DFT results

- As3 Cd4 Cs1 (P4/mmm): HSE calculated band gap E_g 0.8 eV
- Hf1 Na1 O4 Sc1 (Pmc2₁): DD-r2SCANH with spin-orbit coupling calculated band gap E_g 7.0 eV
- orthorhombic LaGaO3 (Pnma): an optimally tuned hybrid with spin-orbit coupling calculated band gap E_g 6.0 eV; vs measured: band gap 4.4 eV (orthorhombic perovskite)
- Mg4 S1 Se15 Zn12 (Cm): r2SCANh calculated band gap E_g 2.8 eV
- Y4O4S3 (Amm2): r²SCAN calculated band gap E_g 2.4 eV
- Ga1 Mg2 N4 P1 (Pmn2₁): HSE calculated band gap E_g 4.0 eV
- TiNb3N4 (Pm-3m): r²SCAN calculated band gap E_g 0.0 eV
- In1 N1 Tm3 (Pm3̄m): r²SCAN (remark: 4f levels left out) calculated band gap E_g 0.0 eV
- Ag8 Al7 Lu1 O32 Zn16 (I4̄2m): r2SCANh calculated band gap E_g 1.6 eV
- Al3 C3 Lu1 (P6₃/mmc): r2SCANh calculated band gap E_g 0.8 eV
- Cs2 Hf1 O3 (Cmc2₁): DD-r2SCANH with spin-orbit coupling calculated band gap E_g 6.2 eV
- HoAgSe2 (P212121): HSE (remark: 4f levels left out) calculated band gap E_g 1.9 eV